At the HSE06-D3(BJ)//r²SCAN+rVV10 level, the reaction O-AlMeCl* + H → O-AlCl(CH2)* + H2 (hydrogen abstraction by a radical; following O-H* + AlMe2Cl → O-AlMeCl* + CH4; the grafted Al is bonded to one O and one OH of the surface) on OH-terminated α-cristobalite SiO₂(101) with 4.9 OH nm⁻² as single silanols (computational cell spanning 1.63 nm^2) (remark: not checked against measurements) shows an E(TS) − E(adsorbed reactants) of 0.27 eV, a transition-state energy relative to the separated reactants of 0.24 eV, a reverse activation barrier Ea,r with respect to the adsorbed products of 0.36 eV and an overall barrier for reaction and desorption, taken as the largest uphill energy difference from any earlier to any later state of 0.27 eV.
According to r²SCAN+rVV10, the reaction F* + H* → HF(g) (recombinative desorption) at facing atoms of two dimer rows (Si-F and Si-H) on (2×1)-reconstructed Si(001) slab with the remaining surface sites capped by H atoms (computational cell spanning 2.36 nm^2) (remark: this method missed its lab check on barriers) has a barrier height ΔE‡ of 3.34 eV, a reverse activation barrier Ea,r with respect to the adsorbed products of 0.02 eV and an overall barrier for reaction and desorption, taken as the largest uphill energy difference from any earlier to any later state of 3.37 eV.
At the rev-vdW-DF2//r²SCAN+rVV10 level, the reaction CH3(g) + H* → CH4(g) (abstraction by a radical) at a surface Ge atom on H/Ge(001)-(2×1) (2.56 nm² simulation cell) (remark: r2SCAN+rVV10 missed its lab check on barriers) shows a surface reaction barrier from the adsorbed reactant, E_act of -0.02 eV, a transition-state energy relative to the separated reactants of -0.15 eV, an Eb,rev referenced to the adsorbed products of 1.69 eV and an energetic span of the reaction path, desorption included (largest rise from any state to a later one) of 0.12 eV.